Simulation summary

* PbTlK2Cl6 (space group P21/c, no. 14): r²SCAN+rVV10 band centre from the Fermi level (filled shells, Pb 6s) -6.83 eV, electrons per atom (filled shells, Pb 6p) 1.3, electrons per atom (filled shells, Cl 3p) 5.5, band centre from the Fermi level (filled shells, Cl 3p) -2.77 eV
* K3Na3CaI8 (space group R-3m): r²SCAN+rVV10 nearest neighbours (Ca–I) 3.16 Å, nearest neighbours (Na–I) 3.22 Å, nearest neighbours (K–I) 3.46 Å
* PtRhNiCo (space group I-4m2, no. 119): DFT (r2SCAN) electrons per atom (filled shells, Co 3d) 7.5, band centre from the Fermi level (filled shells, Co 3d) -3.13 eV, electrons per atom (filled shells, Ni 3d) 8.7, band centre from the Fermi level (filled shells, Ni 3d) -2.09 eV, electrons per atom (filled shells, Rh 4d) 8.3, band centre from the Fermi level (filled shells, Rh 4d) -2.87 eV
* C18H4CuF10N2O4 (space group P-1, no. 2): r²SCAN+rVV10 shifted to the HSE06 gap onset of direct absorption at 1 per μm 3.36 eV, calculated onset above band gap 0.00 eV, onset of direct absorption at 10 per μm 5.30 eV, direct absorption at 589 nm 0.00 per μm, efficiency of an ideal solar cell 0.5 μm thick by direct absorption 1.3 %
* Li4SrCu3F12 (space group Im-3): DFT (r2SCAN) site moments (Cu) 0.76 μB, site moments (F) 0.06 μB
* C7H8CuN4S2 (space group P-1, no. 2): r²SCAN+rVV10 mean Bader charge (Cu) 0.87 e, mean Bader charge (C) 0.38 e, mean Bader charge (N) -1.06 e, mean Bader charge (H) 0.18 e, mean Bader charge (S) -0.35 e
* Eu3O(OH)4 (space group P-3m1): r²SCAN+rVV10 plasma frequency 0.63 eV, rms Fermi velocity 1.04 ×10⁵ m/s, resistivity times mean free path 196 ×10⁻¹⁶ Ω m², lowest plasma frequency 0.32 eV, highest plasma frequency 0.74 eV, resistivity times mean free path along best axis 140 ×10⁻¹⁶ Ω m²
* Ag6MgCa (space group Pmm2, no. 25): DFT (r2SCAN) mean Bader charge (Ca) 1.37 e, mean Bader charge (Mg) 1.57 e, mean Bader charge (Ag) -0.49 e
* ScMn2BC (space group Cmcm): DFT (r2SCAN) quadrupole coupling size (Mn) 29.7 MHz, highest NQR line (Mn) 8.57 MHz, field gradient Vzz (B) 0.82 ×10²¹ V/m², field gradient's asymmetry (B) 0.31, quadrupole coupling size (B) 0.809 MHz, highest NQR line (B) 0.411 MHz
* IrRh2Co (space group Pmmm, no. 47): DFT (r2SCAN) nearest neighbours (Rh–Rh) 2.58 Å, nearest neighbours (Co–Ir) 2.64 Å
* In3Au2PtY2Gd (space group Amm2, no. 38): DFT (r2SCAN) mean Bader charge (Gd) 1.59 e, mean Bader charge (Y) 1.74 e, mean Bader charge (Pt) -1.63 e, mean Bader charge (Au) -1.77 e, mean Bader charge (In) 0.03 e
* La2AgC (space group Cmcm): DFT (r2SCAN) nearest neighbours (La–C) 2.58 Å, nearest neighbours (Ag–Ag) 3.10 Å
* FeNaRb2O3 (space group Cmme, no. 67): r²SCAN+U mean Bader basin volume (Rb) 24.4 Å³, mean Bader basin volume (Na) 9.3 Å³, mean Bader basin volume (Fe) 9.7 Å³, mean Bader basin volume (O) 17.9 Å³
* V2MoTe6 (space group C2/m): r²SCAN+rVV10 log moment slope with log volume 1.09, hydrostatic bulk modulus 31.5 GPa
* NiS6F2 (space group C2/m): r²SCAN+rVV10 electron mass (at 10° from [10−1]) 3.8 m_e, electron mass (along b) 4.5 m_e, electron mass (at 32° from the normal to the ab plane) 12 m_e
* Sr3P3N7 (space group P2/c, no. 13): DFT (r2SCAN) hole mass (at 8° from c) 0.97 m_e, hole mass (at 8° from the normal to the bc plane) 1.4 m_e, hole mass (along b) 16 m_e